First-principles data

compound; symmetry; functional; maximum local magnetic moment [μ_B]; magnetization [T]; magnetic energy difference ΔE = E_other − EFM (lowest-energy other order) [meV per magnetic atom]
Cu3CaSi4O12; Im-3, #204; DFT (r2SCAN); 0.69; 0.21; 1